* ordered Sn0.25Ge0.75S0.5Se0.5 (Pm), biaxial ε∥ = -0.8%, (001) plane: HSE06@PBE computed band gap 1.1 eV
* SnY2SiO7 (Cm), lattice parameters set to Y2GeSiO7 values: GGA-PBEsol hole mass (harmonic mean over directions) 3.713 m_e
* ordered Ga0.75Al0.25N (P3m1), 5 GPa: GGA-PBEsol volume 11 Å³ per atom
* W2C (P-31m): LDA density of states within about 0.2 eV of the Fermi level 0.560 states/eV per atom
* Ni5Ge3 (C2/c), 20 GPa: PW91 computed band gap 0.0 eV
* ReTlS4 (I4_1/amd): GGA-PBEsol mean electron mass 0.70 electron masses
* SnPb6AlZr10 (P-31m), [11-20] axis strained uniaxially by +0.75%: MACE-MPA-0 (machine-learned potential) volume 23 Å³ per atom
* Hf2WTiO8 (Cmm2): optB88-vdW density of states within about 0.4 eV of the Fermi level 0.348 states/eV per atom, spin polarisation near the Fermi level 59.10 %, largest spin moment on one atom 1.048 μB
* WTiZrSi6 (P2): PET-OMAD-S (machine-learned potential) volume 14 Å³ per atom
* NiHfGe2Si2 (C2): PET-OMat-S (machine-learned potential) energy of formation -0.1 eV per atom
* Al3PAsSb (Cm), biaxial ε∥ = +3%, (001) plane: GGA-PBEsol (remark: without LO-TO splitting) top optical phonon 394 cm⁻¹
* Ti3WIrCu5 (Amm2), at 6 GPa: r²SCAN lattice constant a 4.349 Å, lattice constant b 4.332 Å, lattice constant c 14.13 Å, density 10.45 g/cm³, mean distance to the nearest neighbour 2.549 Å, shortest distance from Cu to its first shell of neighbours 2.475 Å